{"formula": "CdBiSb", "sg": "P1", "case": "H interstitial", "xc": "r²SCAN+rVV10", "remark": "in a cell of 12 atoms", "binding energy of an extra hydrogen atom to the host lattice [eV]": -0.56, "relaxation volume Ω_rel of an interstitial hydrogen atom [Å3]": 7.3}
{"formula": "CsAgHfTe3", "sg": "Cmcm", "case": "(130) face", "xc": "r²SCAN+rVV10", "γ_surf [J/m2]": 0.4}
{"formula": "Pd7Se6", "sg": "P4/mmm", "xc": "r2SCAN meta-GGA", "bulk modulus B_0 [GPa]": 98}
{"formula": "Cs2CaZrO4", "sg": "P2/c", "xc": "G0W0 from r²SCAN", "one-shot GW band gap [eV]": 4.69}
{"formula": "Ta3Co3GaSb2", "sg": "Imm2", "case": "(101) face, treated as non-magnetic", "xc": "r2SCAN meta-GGA", "γ_surf [J/m2]": 1.8}
{"formula": "B4AsP3", "sg": "P63mc", "xc": "HSE06 hybrid DFT", "calculated energy band gap [eV]": 1.6}
{"formula": "PdSbO4", "sg": "P21/c", "xc": "r2SCAN meta-GGA", "calculated minimum direct energy gap [eV]": 0.40}
{"formula": "MgBeI4", "sg": "I222", "case": "(310) face", "xc": "r²SCAN+rVV10", "γ_surf [J/m2]": 0.1}
{"formula": "delafossite AgFeO2", "sg": "R-3m", "xc": "r2SCAN meta-GGA", "magnetization M [μB per atom]": 0.0}
{"formula": "ZrGeTe", "sg": "P4/nmm", "case": "(001) surface", "xc": "r2SCAN meta-GGA", "vacuum work function [eV]": 4.8}
{"formula": "Mn2As2O7", "sg": "C2/c", "xc": "r2SCAN meta-GGA", "OH* binding free energy ΔG_OH [eV]": 0.83, "overpotential for water oxidation to O₂ [V]": 0.77, "reaction free energy of the OH* → O* step [eV]": 2.00, "absolute difference between 1.6 eV and the free energy change of the OH-to-O step [eV]": 0.40}
{"formula": "Fe10Pt17Al3", "sg": "C2", "xc": "r2SCAN meta-GGA", "crystal density [g/cm3]": 15.37, "E_compound − E_competing phases [meV/atom]": 59, "atomization energy per atom [eV atom⁻¹]": 5.58, "Fermi-level density of states [per eV per atom]": 0.45}
{"formula": "AuVMoO6", "sg": "P21/m", "xc": "r²SCAN+U", "ΔH_f [eV atom⁻¹]": -1.7}
{"formula": "GaNb3O6", "sg": "P63/mcm", "case": "(0001) face", "xc": "r2SCAN meta-GGA", "remark": "may be polar", "γ_surf [J/m2]": 0.6}
{"formula": "MnFe3Ga", "sg": "P21/m", "xc": "r2SCAN meta-GGA", "bulk modulus B_0 [GPa]": 132}
{"formula": "GaTiF6", "sg": "P-1", "xc": "HSE06 hybrid DFT", "remark": "the magnetic order is undecided", "largest atomic magnetic moment [Bohr magnetons]": 0.72, "saturation magnetic polarisation J_s [T]": 0.11, "energy by which FM order is favored over the best competing order [meV per magnetic atom]": 0.0}
{"formula": "RbIn2Te4", "sg": "C2/m", "xc": "r²SCAN+rVV10", "cell volume per atom [Å³/atom]": 37}
{"formula": "La7Al4B36", "sg": "I4/mmm", "xc": "r2SCAN meta-GGA", "ΔH_f [eV atom⁻¹]": -0.6}
{"formula": "RbF", "sg": "P63/mmc", "xc": "r²SCAN+rVV10", "bulk modulus B_0 [GPa]": 33, "experiment": "RbF (rocksalt, Fm-3m): bulk modulus 26.2 GPa (293 K)"}
{"formula": "CaPtBi", "sg": "F-43m", "xc": "r²SCAN+rVV10", "bulk modulus B_0 [GPa]": 76}
{"formula": "CoW3N6", "sg": "Cm", "xc": "r2SCAN meta-GGA", "ΔH_f [eV atom⁻¹]": -0.1}
{"formula": "Fe4Ir3Al", "sg": "P21/m", "case": "(001) face", "xc": "RPBE", "non-dissociative CO adsorption energy with the RPBE functional [eV]": -1.92}
{"formula": "InAl2Sb3", "sg": "P63mc", "case": "interstitial H", "xc": "the study of a defect (r²SCAN+rVV10, against HSE06's band edges)", "ΔH_f of the defect at E_F = E_VBM + E_g/2 in its most favorable growth limit [eV]": 1.38}
{"formula": "Ca6FeCrN6", "sg": "P-6", "xc": "r2SCAN meta-GGA", "modulus of elasticity in shear [GPa]": 51, "E [GPa]": 126}